Simulation summary

When TiAl3 (I4/mmm, tetragonal) is calculated with DFT-r2SCAN, the bulk modulus is 116 GPa. Measurements on TiAl3 (tI8, I4/mmm) find a bulk modulus of 105.6 GPa (polycrystal, average of single-crystal constants).
When CaO2 (Pa-3, cubic) is calculated with DFT-HSE06, the average volume per atom is 13.3 Å³ per atom.
We ran DFT-r2SCAN on Ag4Hg4V3O12(AsO4) (C2) and found that its total magnetic moment per atom is 0.00 μB per atom.
When NbGaGe (Cmcm, orthorhombic) is calculated with BEEF-vdW, the volumetric mass density is 7.79 g/cc, the energy relative to competing phases is 23 meV per atom and the total density of states (TDOS) at EF is 0.29 per eV per atom.
We ran DFT-r2SCAN on Y15CuTi15WO56 (R-3m, rhombohedral) and found that its volumetric mass density is 5.14 g/cc, its energy relative to competing phases is 17 meV per atom and its cohesive energy per atom is 6.97 eV atom⁻¹.
When ScZr3C4 (I4/mmm, tetragonal) is calculated with DFT-r2SCAN, the formation enthalpy is -0.85 eV atom⁻¹.
When Pr4Th6H6Se15 (P6_3/m, hexagonal) is calculated with DFT-r2SCAN, the surface energy weighted by Wulff facet area fractions is 0.48 J m-2, the surface area fraction of the dominant form on the equilibrium crystal shape is 77 %, the particle flatness (Wulff model) is 1, the elongation of the equilibrium morphology is 2.45, the sphericity of the Wulff shape is 0.83 and the formation energy of a 5 nm nanoparticle is -1.717 eV atom⁻¹.
When V6Ni20ZnGa (P2_1/m, monoclinic) is calculated with DFT-r2SCAN, the volumetric mass density is 8.70 g/cc, the energy relative to competing phases is 29 meV per atom, the cohesive energy per atom is 4.69 eV atom⁻¹ and the total density of states (TDOS) at EF is 0.57 per eV per atom.